DFT results

crystal	case	method	remark	initial-state part of the O 1s shift (relative to the substrate's own line) [eV]
pristine monoclinic ZrO<sub>2</sub>(-111)	O atom (bonded to C) of intact adsorbed CO, at a coverage of 0.75/nm²	r2SCAN ΔSCF on r2SCAN+rVV10 geometries	its lab check passed, but had no case like this	3.76
α-cristobalite SiO<sub>2</sub>(101) surface with 4.9 single silanol groups per nm²	O atom (in GeH3O3; bonded to 2 O) of the adsorbed product of the step O-GeH3* + O3 → O-GeH2(OOOH)* (earlier: Ge2H6 binds at O-H and loses GeH3 as GeH4; GeH3 = germyl), at a coverage of 0.61/nm²	r2SCAN ΔSCF on r2SCAN+rVV10 geometries	its lab check passed, but had no case like this; the product may have lower forms	3.09
hydroxylated α-Al2O3(0001), with 15.3 bridging OH per nm²	O atom (in C4H10AlO4; bonded to H and O; accepting an H bond from O, donating an H bond to O) of the adsorbed product of the step O-AlMe(OiPr)* + O3 → O-AlMe(OCMe2-OOOH)* (earlier: AlMe2(OiPr) monomer binds at O-H and loses Me as CH4), coverage 0.73 per nm²	r2SCAN ΔSCF on r2SCAN+rVV10 geometries	its lab check passed, but had no case like this; the product may have lower forms	2.86
bare monoclinic HfO2(001)	surface O atom (bonded to Hf, and to W of the adsorbate; 1.1 Å above the adsorbate-free surface's top heavy atom) beside intact adsorbed WF6, coverage 0.95 per nm²	r2SCAN ΔSCF on r2SCAN+rVV10 geometries	its lab check passed, but had no case like this; the surface is metastable, as it has a lower form; at best metastable, as a reacted form is lower; a bond of the surface opens	1.83